Computed values

With rev-vdW-DF2, we obtain for the reaction Ru(CH2CHCHCH2)(PhEt)* → Ru(PhEt)* + CH2CHCHCH2* on Ru(0001) precovered with 7.5 NH per nm² (1.59 nm² cell, PhEt: ethylbenzene) (remark: this method missed its lab check on clean surfaces' barriers; the layer has a lower arrangement that the search missed; the barrier may be far too high, as the path may not begin at the reactant's lowest pose; a lower path may have been missed; only an estimate, as no saddle converged) an ETS relative to the gas-phase reactant of 0.27 eV.
Calculations on the transition state in the aqueous cleavage of the Zr-O bond of ZrF3-OZr(OH)3 (a cluster model of ZrO2) by water (3 further explicit waters, in pure water, hydrolysis; at this point: Zr-O breaks) with B3LYP-D4/C-PCM yield a Zr–O_LG distance (LG: leaving group) of 3.239 Å and an abs(ν_imag) of 75 cm⁻¹.
Calculations on the reaction I* + H* → HI(g) (recombinative desorption) at two top atoms that face each other across a trough (Si-I and Si-H) on H/Si(110) surface, H-covered everywhere but the reaction site (1.25 nm² slab cell) with r²SCAN+rVV10 (remark: this method missed its lab check on barriers; no saddle was found) yield a reaction barrier of 3.17 eV.
Calculations on the reaction of adsorbed Rh(hfac) with adsorbed O to give adsorbed Rh(CF3C(O)CC(CF3)O) and adsorbed OH on Rh(100) (hfac: hexafluoroacetylacetonate) with harmonic transition-state theory on r²SCAN+rVV10//rev-vdW-DF2 (remark: the same calculation in rev-vdW-DF2 missed its lab check on barriers; a bond is so stretched that an adsorbate may be little more than its pieces; a ligand is bound by another atom than usual; the barrier may be too low, as DFT didn't follow the whole path) yield a lg(k_rev/s⁻¹) at 300 °C, site-normalised, unit coverages of 0.1.
With DFT (r2SCAN), we obtain for an O atom (bonded to 1 In and 3 Zn; 3.52 Å from the defect) at an O vacancy with one H 4.1 Å away (charge -1; as H on metal; the missing O was bonded to 1 In and 3 Zn; the metals nearest to the vacant site are In at 1.4 Å, Zn at 1.8 Å, Zn at 2.1 Å, Zn at 2.7 Å and Zn at 3.3 Å) in amorphous In-Zn mixed oxide with a molar In-to-Zn ratio of 1:3 (remark: such values missed their lab check; a learned potential made the glass; it may ionize in a larger cell; metals trap two of the electrons, and in HSE06 such forms are almost never as stable as charge +1; the sign means little, as η is near 1) a NQCC C_Q for ¹⁷O of -2.29 MHz and a ηQ of 0.96.
With r²SCAN+rVV10, we obtain for the reaction O-H* + SiH3Me → O-SiH2Me* + H2 (first ligand exchange) on OH-terminated α-cristobalite SiO2(101) with 4.9 OH nm⁻² as single silanols (periodic cell with a 1.63 nm² cross section) (remark: not checked against measurements) an E(pre-reaction complex) − E(surface) − E(gas-phase reactant) of -0.32 eV, an energy of the separated products relative to the separated reactants of -0.95 eV, a reaction energy at the best site found, after byproduct desorption and relative to the separated reactants of -1.09 eV, an energy of the adsorbed products relative to the separated reactants, prior to desorption of -1.00 eV and a gaseous product desorption energy of 0.05 eV.
Calculations on an O atom (bonded to 3 Ga; 3.23 Å from the defect) at an O vacancy (charge +2; the missing O was bonded to 1 In and 2 Ga; nearest metals Ga at 1.9 Å, In at 2.2 Å, Ga at 2.3 Å, Ga at 3.2 Å and Ga at 3.3 Å) in amorphous In-Ga mixed oxide with a molar In-to-Ga ratio of 1:5 with DFT (r2SCAN) (remark: not checked against measurements; a learned potential made the glass; without the cell's charged background, about 0.2 eV higher per unit of positive charge; with the core hole its sign may differ) yield an initial-state ΔBE(O 1s) vs. the O mean in the defect-free film of -0.10 eV and an initial-state O 1s core-level shift (CLS) from the same atom's binding energy in the pristine structure of -0.06 eV.
With harmonic transition-state theory on optB88-vdW//rev-vdW-DF2, we obtain for the reaction TiBr4* + H* → TiBr3* + HBr* on Si-terminated C54-TiSi2(111) precovered with 17.6 H per nm² (1.36 nm² cell) (remark: the same calculation in rev-vdW-DF2 missed its lab check on clean surfaces' barriers; the surface itself rearranges; an adsorbed state may be short-lived; the layer has a lower arrangement that the search missed; the barrier may be too high, as the path starts above the reactants' lowest state; the layer rearranges into a higher form than its reference, and a lower one may exist; the search may have missed a lower arrangement of the layer; may include a further rebuilding of the surface; the path's real top is probably higher; only an estimate, as no saddle converged; may be too fast, as any rise to the separated fragments isn't counted) a log10 of the forward rate constant in s⁻¹ at 200 °C, per site at unit coverages of -11.8, a log10 of the forward rate constant in s⁻¹ at 300 °C, per site at unit coverages of -7.4 and a log10 of the forward rate constant in s⁻¹ at 400 °C, per site at unit coverages of -4.4.